DFT results

## Ru(CO)5* → Ru(CO)4* + CO* on H-precovered, Al-terminated RuAl(100) (16.1 H/nm²), cell cross-section 1.61 nm^2
rev-vdW-DF2 results
Ru-C distance in the transition state (breaking bond): 2.60 Å
magnitude of the transition state's imaginary frequency (rigid slab): 103 cm-1
net Bader charge on the adsorbate in the transition state: -1.68 e
zero-point correction to the forward barrier: -0.03 eV

## reaction RuCp2* + H* → Ru(Cp)* + CpH* on Ru(10-15) precovered with 11.8 H per nm², cell cross-section 1.69 nm^2
rev-vdW-DF2 results
remark: the barrier may be far too high, as the path may not begin at the reactant's lowest pose; the barrier may be too low, as DFT didn't follow the whole path; DFT didn't follow the whole path
Ru-C distance in the transition state (breaking bond): 2.16 Å
C-H distance in the transition state (forming bond): 1.55 Å
magnitude of the transition state's imaginary frequency (rigid slab): 889 cm-1
net Bader charge on the adsorbate in the transition state: -0.45 e
zero-point correction to the forward barrier: -0.09 eV